First-principles data

gas-phase dissociative ionization e⁻ + Al(NMe3) → Al + NMe3⁺ + 2 e⁻
functional: PBE0-D3(BJ)//ωB97X-D3(BJ)
remark: not checked against measurements
thermodynamic threshold energy at 0 K: 8.27 eV

the gas-phase dissociative electron attachment e⁻ + SnCl2(OH)2 → SnCl2(OH)⁻ + OH
functional: B2GP-PLYP-D3(BJ)//ωB97X-D3(BJ)
remark: not checked against measurements
thermodynamic threshold energy at 0 K: -0.23 eV

gas-phase dissociative ionization e⁻ + HfCp2 → HfCp + Cp⁺ + 2 e⁻
functional: B2GP-PLYP-D3(BJ)//ωB97X-D3(BJ)
remark: not checked against measurements; a ground state's spin is unsure; spin-contaminated
thermodynamic threshold energy at 0 K: 12.96 eV

FeI₂⁻ + CO⁺ ion-pair channel of gas-phase FeI₂(CO) under electron impact
functional: PBE0-D3(BJ)//ωB97X-D3(BJ)
remark: not checked against measurements
thermodynamic threshold energy at 0 K: 12.39 eV

gas-phase dissociative electron attachment e⁻ + TiCl3(StBu) → TiCl2(StBu) + Cl⁻
functional: B2GP-PLYP-D3(BJ)//ωB97X-D3(BJ)
remark: not checked against measurements
thermodynamic threshold energy at 0 K: 0.70 eV

the gas-phase dissociative ionization e⁻ + BMe2(SiCl3) → BMe(SiCl3)⁺ + CH3 + 2 e⁻
functional: CCSD(T)//ωB97X-D3(BJ)
remark: not checked against measurements
thermodynamic threshold energy at 0 K: 11.31 eV

the gas-phase dissociative ionization e⁻ + HfEt(NMe2)2 → HfEt(NMe2)⁺ (rearranged) + NMe2 + 2 e⁻
functional: PBE0-D3(BJ)//ωB97X-D3(BJ)
remark: not checked against measurements
thermodynamic threshold energy at 0 K: 9.55 eV

the gas-phase dissociative electron attachment e⁻ + Hf(SH) → Hf + SH⁻
functional: r²SCAN-D4//ωB97X-D3(BJ)
remark: not checked against measurements; an atom's spin-orbit lowering may be too small; the neutral has a lower form
thermodynamic threshold energy at 0 K: 1.62 eV

electron-impact cracking of SnF₃(OH) gas to SnF₃⁺ + OH + 2e⁻
functional: PBE0-D3(BJ)//ωB97X-D3(BJ)
remark: not checked against measurements
thermodynamic threshold energy at 0 K: 13.64 eV

the gas-phase ion-pair formation e⁻ + Ir(Me-amd)(cod) → Ir(cod)⁺ + Me-amd⁻ + e⁻, Me-amd: N,N'-dimethylacetamidinato, cod: 1,5-cyclooctadiene
functional: r²SCAN-D4//ωB97X-D3(BJ)
remark: not checked against measurements
thermodynamic threshold energy at 0 K: 8.92 eV

AlO + I⁻ channel of DEA to gaseous AlOI
functional: CCSD(T)//ωB97X-D3(BJ)
remark: not checked against measurements
thermodynamic threshold energy at 0 K: 0.02 eV

reaction AgCl(NH₃)(g) + e⁻ → Ag(NH₃)⁺(g) + Cl(g) + 2e⁻
functional: PBE0-D3(BJ)//ωB97X-D3(BJ)
remark: not checked against measurements
thermodynamic threshold energy at 0 K: 10.03 eV

the gas-phase ion-pair formation e⁻ + Ru(MeCp)H → RuH⁺ + MeCp⁻ + e⁻
functional: ωB97M-V//ωB97X-D3(BJ)
remark: not checked against measurements; a ground state's spin is unsure
thermodynamic threshold energy at 0 K: 10.35 eV

gas-phase dissociative electron attachment e⁻ + InH(NEt2) → InH + NEt2⁻
functional: CCSD(T)//ωB97X-D3(BJ)
remark: not checked against measurements
thermodynamic threshold energy at 0 K: 0.37 eV

gas-phase dissociative ionization e⁻ + PGMEA → CH3OCH2CH(O)CH3⁺ (rearranged) + CH3CO + 2 e⁻, parent molecule: 1-methoxy-2-propyl acetate
functional: ωB97M-V//ωB97X-D3(BJ)
thermodynamic threshold energy at 0 K: 9.82 eV

dissociative electron capture by gaseous TeO(OH)₂ to form the TeO(OH)⁻ anion and neutral OH
functional: ωB97M-V//ωB97X-D3(BJ)
remark: not checked against measurements
thermodynamic threshold energy at 0 K: 1.47 eV

reaction SbF₂(g) + e⁻ → SbF⁺(g) + F(g) + 2e⁻
functional: B2GP-PLYP-D3(BJ)//ωB97X-D3(BJ)
remark: not checked against measurements
thermodynamic threshold energy at 0 K: 13.05 eV

gas-phase dissociative ionization e⁻ + 1,3-C4H6 → CH2CHCCH2⁺ + H + 2 e⁻, parent molecule: 1,3-butadiene
functional: ωB97M-V//ωB97X-D3(BJ)
thermodynamic threshold energy at 0 K: 11.61 eV

electron-impact ion-pair formation from gas-phase MoBr₄ giving MoBr₃⁺ and Br⁻
functional: PBE0-D3(BJ)//ωB97X-D3(BJ)
remark: not checked against measurements
thermodynamic threshold energy at 0 K: 8.27 eV

gas-phase dissociative ionization e⁻ + InMe2(NHMe) → InMe2 + NHMe⁺ (rearranged) + 2 e⁻
functional: B2GP-PLYP-D3(BJ)//ωB97X-D3(BJ)
remark: not checked against measurements
thermodynamic threshold energy at 0 K: 8.90 eV

gas-phase dissociative electron attachment e⁻ + TMDSO → (CH3)2SiHOSiH(CH2)CH3 + H⁻, parent molecule: 1,1,3,3-tetramethyldisiloxane
functional: CCSD(T)//ωB97X-D3(BJ)
remark: not checked against measurements
thermodynamic threshold energy at 0 K: 3.59 eV

gas-phase dissociative electron attachment e⁻ + dmbd → CH3C(CH2)C(CH2)2 + H⁻, parent molecule: 2,3-dimethyl-1,3-butadiene
functional: r²SCAN-D4//ωB97X-D3(BJ)
remark: not checked against measurements
thermodynamic threshold energy at 0 K: 2.92 eV

the gas-phase ion-pair formation e⁻ + AsH2(tBu) → AsH(tBu)⁺ (rearranged) + H⁻ + e⁻
functional: B2GP-PLYP-D3(BJ)//ωB97X-D3(BJ)
remark: not checked against measurements
thermodynamic threshold energy at 0 K: 10.21 eV

electron-impact ion-pair formation from gas-phase HONO giving N(OH)⁺ and O⁻, parent molecule: nitrous acid
functional: ωB97M-V//ωB97X-D3(BJ)
remark: not checked against measurements
thermodynamic threshold energy at 0 K: 13.76 eV